| compound | case | theory | remark | shortest cell edge in the pseudocubic setting [Å] | length of the middle pseudocubic axis [Å] | pseudocubic long-axis length [Å] |
|---|---|---|---|---|---|---|
| t-Hf<sub>0.5</sub>Zr<sub>0.5</sub>O<sub>2</sub>:Pb (P42/nmc) with 6.25% Pb on the cation sublattice and 3.12% charge-compensating V_O on the O sublattice | fully relaxed Hf<sub>15</sub>Zr<sub>15</sub>Pb<sub>2</sub>O<sub>62</sub> supercell, one special quasi-random structure | DFT (PBEsol) | not checked against measurements; the tetragonal cell is distorted, and is tetragonal only on average | 5.111 | 5.119 | 5.168 |
| t-Hf<sub>0.5</sub>Zr<sub>0.5</sub>O<sub>2</sub>:In (P42/nmc) with 12.5% In on the cation sublattice and 3.12% charge-compensating V_O on the O sublattice | fully relaxed Hf<sub>14</sub>Zr<sub>14</sub>In<sub>4</sub>O<sub>62</sub> supercell, one special quasi-random structure | HSE06 hybrid DFT | not checked against measurements; the tetragonal cell is distorted, and is tetragonal only on average | 5.091 | 5.116 | 5.181 |